r2SCAN on HSE06 geometries gives an yttrium-for-aluminum substitution adjacent to a silicon-for-aluminum substitution in wurtzite AlN (P63mc, No. 186) (charge 0, spin 1/2, about C1 symmetry, nucleus: N with 1 Si at 1.82 Å and 3 Al at 1.90 to 1.93 Å, 1.82 Å from the atom with the most spin) (remark: in a test radical the isotropic part was over 25% off the all-electron value) an isotropic ¹⁴N hyperfine coupling a of 35.9 MHz and an axial ¹⁴N hyperfine coupling b (A∥ = a + 2b) of 1.74 MHz.
r2SCAN on HSE06 geometries gives antisite nitrogen on the boron sublattice in h-BN (at the measured lattice, charge +1, spin 1/2, about D3h symmetry, nucleus: N with 3 N at 1.38 Å, part of the defect and with the most spin) (remark: in a test radical the isotropic part was over 25% off the all-electron value) an isotropic ¹⁴N hyperfine coupling a of 45.7 MHz and an axial ¹⁴N hyperfine coupling b (A∥ = a + 2b) of 32.1 MHz.
r2SCAN on HSE06 geometries gives a niobium-for-zirconium substitution adjacent to a nitrogen-for-oxygen substitution in baddeleyite (ZrO2) (charge +1, spin 1/2, on the O site with 3 Zr at a mean 2.09 Å, about C1 symmetry, nucleus: N with 1 Nb at 2.02 Å and 2 Zr at 2.19 to 2.25 Å, part of the defect and with the most spin) (remark: this charge is never the stable one; in a test radical the isotropic part was over 25% off the all-electron value) an isotropic ¹⁴N hyperfine coupling a of 42.3 MHz and an axial ¹⁴N hyperfine coupling b (A∥ = a + 2b) of 35.9 MHz.
HSE06 hybrid DFT gives a titanium-for-silicon substitution adjacent to an aluminum-for-silicon substitution in beta-Si3N4 (charge 0, spin 1/2, about C1 symmetry, nucleus: N with 3 Si at 1.74 to 1.76 Å, 2.8 Å from the atom with the most spin) an isotropic ¹⁴N hyperfine coupling a of 8.02 MHz, an axial ¹⁴N hyperfine coupling b (A∥ = a + 2b) of 6.78 MHz, a quadrupole coupling eQVzz/h of ¹⁴N of -1.19 MHz, a field-gradient asymmetry η of 0.06, a net spin on the atom (in its Voronoi cell) of 0.119 electrons and a net s spin on the atom (in its PAW sphere) of 0.004 electrons.
PBEsol on HSE06 geometries gives interstitial fluorine adjacent to an iron-for-gallium substitution in α-GaN (charge -1, spin 5/2, about Cs symmetry, nucleus: N with 3 Ga at 1.88 to 1.96 Å and 1 Fe at 2.06 Å, 2.06 Å from the atom with the most spin) an isotropic ¹⁴N hyperfine coupling a of 6.47 MHz, an axial ¹⁴N hyperfine coupling b (A∥ = a + 2b) of 1.37 MHz, a quadrupole coupling eQVzz/h of ¹⁴N of -0.86 MHz and a net spin on the atom (in its Voronoi cell) of 0.192 electrons.
r2SCAN on HSE06 geometries gives a nitrogen-for-oxygen substitution adjacent to a molybdenum-for-indium substitution in c-In2O3 (charge +1, spin 1/2, on the In site with 6 O at a mean 2.19 Å, about C1 symmetry, nucleus: N with 1 Mo at 1.76 Å and 3 In at 2.25 to 2.46 Å, part of the defect, 1.76 Å from the atom with the most spin) (remark: in a test radical the isotropic part was over 25% off the all-electron value) an isotropic ¹⁴N hyperfine coupling a of -6.51 MHz and an axial ¹⁴N hyperfine coupling b (A∥ = a + 2b) of 1.85 MHz.
r2SCAN on HSE06 geometries predicts that N on O's site next to N on O's site in θ-Al2O3 (C2/m) (charge -1, spin 1/2, on the O site with 3 Al at a mean 1.79 Å and the O site with 3 Al at a mean 1.79 Å, about C2h symmetry, nucleus: N with 3 Al at 1.78 to 1.85 Å, part of the defect and with the most spin, mean of 2 alike) (remark: this charge is never the stable one; in a test radical the isotropic part was over 25% off the all-electron value) has an isotropic ¹⁴N hyperfine coupling a of 50.9 MHz and an axial ¹⁴N hyperfine coupling b (A∥ = a + 2b) of 23.6 MHz.
PBEsol on HSE06 geometries gives antisite nitrogen on the oxygen sublattice adjacent to a fluorine-for-oxygen substitution in sinoite (Si2N2O) (charge +1, spin 1/2, about Cs symmetry, nucleus: N with 3 Si at 1.72 to 1.73 Å, 2.76 Å from the atom with the most spin, mean of 2 alike) an isotropic ¹⁴N hyperfine coupling a of 1.37 MHz, an axial ¹⁴N hyperfine coupling b (A∥ = a + 2b) of 3.01 MHz, a quadrupole coupling eQVzz/h of ¹⁴N of -1.73 MHz and a net spin on the atom (in its Voronoi cell) of 0.055 electrons.
r2SCAN on HSE06 geometries gives interstitial lithium adjacent to a nitrogen-for-oxygen substitution in β-Ga2O3 (C2/m, No. 12) (charge +1, spin 1/2, on the O site with 3 Ga at a mean 1.87 Å, about C1 symmetry, nucleus: N with 3 Ga at 1.89 to 1.95 Å, part of the defect and with the most spin) (remark: in a test radical the isotropic part was over 25% off the all-electron value) an isotropic ¹⁴N hyperfine coupling a of 62.9 MHz and an axial ¹⁴N hyperfine coupling b (A∥ = a + 2b) of 41.3 MHz.
HSE06 hybrid DFT predicts that a nitrogen-for-oxygen substitution adjacent to a nitrogen-for-oxygen substitution in hexagonal GeO2 (charge -1, spin 1/2, about C1 symmetry, nucleus: N with 2 Ge at 1.75 Å, part of the defect, 2.83 Å from the atom with the most spin) (remark: this charge is never the stable one) has an isotropic ¹⁴N hyperfine coupling a of 44.0 MHz, an axial ¹⁴N hyperfine coupling b (A∥ = a + 2b) of 4.48 MHz, a quadrupole coupling eQVzz/h of ¹⁴N of -3.65 MHz, a field-gradient asymmetry η of 0.41, a net spin on the atom (in its Voronoi cell) of 0.099 electrons and a net s spin on the atom (in its PAW sphere) of 0.016 electrons.
r2SCAN on HSE06 geometries predicts that a tantalum-for-hafnium substitution adjacent to a nitrogen-for-oxygen substitution in baddeleyite-type HfO2 (charge -1, spin 1/2, on the O site with 4 Hf at a mean 2.20 Å, about C1 symmetry, nucleus: N with 3 Hf at 2.11 to 2.16 Å and 1 Ta at 2.12 Å, part of the defect, 2.12 Å from the atom with the most spin) (remark: in a test radical the isotropic part was over 25% off the all-electron value) has an isotropic ¹⁴N hyperfine coupling a of -0.52 MHz and an axial ¹⁴N hyperfine coupling b (A∥ = a + 2b) of 1.24 MHz.